Q: What does DFT (r2SCAN) give for Ba3SrHf2SeS7 (space group P1) (remark: doubtful)?
A: The mean electron mass is 2.29 electron masses.

Task: estimate the DFT (r2SCAN) result for Sr₃VPO₈ (space group R3m) (remark: doubtful).
Answer: mean electron mass 5.87 electron masses

Q: What does DFT (r2SCAN) give for AlSiO3 (space group P-31m)?
A: The mean electron mass is 1.12 electron masses.

Q: What does vdW-DF3-opt2 give for Sr₃SSe₂ (space group P3̄m1)?
A: The mean electron mass is 0.39 electron masses.

Task: estimate the r²SCAN+rVV10+SOC result for NaCuInGaTe₄ (space group I4̄).
Answer: mean electron mass 0.10 electron masses

Q: What does DFT (r2SCAN) give for CuGaC4PN3 (space group R3m) (remark: doubtful)?
A: The mean electron mass is 2.01 electron masses.

Task: estimate the DFT (r2SCAN) result for Ga₃BP₄ (space group R3m).
Answer: mean electron mass 0.24 electron masses

Q: What does AM05 give for Be₄SO₃ (space group P4̄3m)?
A: The mean electron mass is 0.45 electron masses.

Task: estimate the DFT (r2SCAN) result for CsLi₂Sb (space group Amm2).
Answer: mean electron mass 0.28 electron masses

Task: estimate the DFT (LDA) result for ZrTe2S6 (space group C2/m) (remark: doubtful).
Answer: mean electron mass 0.49 electron masses

Task: estimate the DFT-PBEsol result for RbBaHgAs (space group F4̄3m).
Answer: mean electron mass 0.16 electron masses

Q: What does DFT (r2SCAN) give for RbMgSb (space group P4/nmm)?
A: The mean electron mass is 0.29 electron masses.

Task: estimate the DFT-PBEsol result for In3Al2P4Sb (space group Imm2).
Answer: mean electron mass 0.10 electron masses

Q: What does r²SCAN+D4 give for BiAlF₆ (space group R3̄)?
A: The mean electron mass is 0.96 electron masses.

Task: estimate the TM result for CaMgSeS (space group Amm2) (remark: doubtful).
Answer: mean electron mass 0.56 electron masses

Task: estimate the HISS result for HfFeIrAl (space group F4̄3m) (remark: doubtful).
Answer: mean electron mass 0.95 electron masses

Task: estimate the LDA (VWN) result for Zr₂Ir₂BiSb (space group P4̄m2).
Answer: mean electron mass 0.16 electron masses

Q: What does DFT (r2SCAN) give for InGa3Al2Sb6 (space group P3m1) (remark: doubtful: the gap is so narrow that the bands may be inverted)?
A: The mean electron mass is 0.04 electron masses.

Task: estimate the DFT-PBEsol result for Ba6BiSb2Br3 (space group C2/m) (remark: doubtful).
Answer: mean electron mass 0.38 electron masses

Task: estimate the DFT (r2SCAN) result for Rb₂CaZnF₆ (space group Fm3̄m).
Answer: mean electron mass 0.50 electron masses

Q: What does r²SCAN+rVV10 give for VPb₂I₆ (space group C2/m) (remark: doubtful)?
A: The mean electron mass is 1.57 electron masses.

Task: estimate the hybrid DFT (HSE06) result for Ba₃TiSn₂O₉ (space group P3̄m1).
Answer: mean electron mass 0.38 electron masses

Q: What does DFT-PBEsol give for TlIn₄Cl₂Br₃ (space group C2/m) (remark: doubtful)?
A: The mean electron mass is 0.25 electron masses.

Q: What does DFT-PBEsol give for Li₂BaGeO₄ (space group I4̄2m)?
A: The mean electron mass is 0.45 electron masses.

Task: estimate the DFT (r2SCAN) result for Sr₂TlInBrCl₅ (space group P1) (remark: doubtful).
Answer: mean electron mass 0.89 electron masses

Task: estimate the DFT-PBEsol result for Zn₄P₂IBr (space group I4̄).
Answer: mean electron mass 0.16 electron masses

Task: estimate the DFT (r2SCAN) result for YGe₂TaO₈ (space group I4̄).
Answer: mean electron mass 1.66 electron masses

Q: What does r²SCAN+D3(BJ) give for Ca₂CdSeO₆ (space group R3̄)?
A: The mean electron mass is 0.48 electron masses.

Q: What does DFT-PBEsol give for CsCP (space group R3m)?
A: The mean electron mass is 1.34 electron masses.

Q: What does DFT-PBEsol give for half-Heusler NbIrGe (space group F-43m)?
A: The mean electron mass is 0.22 electron masses.

Q: What does DFT (r2SCAN) give for HgPbZn₃S₃Te₂ (space group Cm) (remark: doubtful)?
A: The mean electron mass is 0.34 electron masses.

Task: estimate the DFT (r2SCAN) result for LaYAg₂Te₄ (space group P2₁).
Answer: mean electron mass 0.68 electron masses